DFT results

Task: estimate the DFT-PBEsol result for AsAuSi [R3m] (+1.5% uniaxial deformation along [11-20]) (remark: without LO-TO splitting).
Answer: highest zone-center phonon frequency 481 cm⁻¹